diffusion of the pair of substitutional S and a vacancy on Si sites along the coincidence interface of tetragonal MoSi2(110) with Ti-terminated TiN(111) (4:9 coincidence cell, rotation angle 0.1°, TiN strained by 0.9% and 0.6%) was studied in r2SCAN meta-GGA (remark: this method missed its lab check; an idealized interface), where its defect segregation energy, E$_{seg}$, from the MoSi$_{2}$ bulk to the boundary (negative for attraction) equals -1.94 eV.